First-principles data

We ran HSE06 on substitutional silicon on the carbon site in the vicinity of the polar-face 4H-SiC/SiO₂ interface (0.4 Å into 4H-SiC from interface 2 (C face, (0001̄), 4H-SiC/SiO₂), site bonded to 4 Si) (remark: one site in one model; a metastable level; includes a wider rearrangement of the stack; not converged with the cell's size; this method missed its lab check) and found that its (-1/-2) charge transition level above the VBM of 4H-SiC is 2.79 eV, its E_C − E(-1/-2) for 4H-SiC is 0.34 eV, its defect level (-1/-2) above E_V of a-SiO₂ is 5.14 eV and its conduction band minimum of amorphous SiO₂ minus the (-1/-2) charge transition level is 2.33 eV.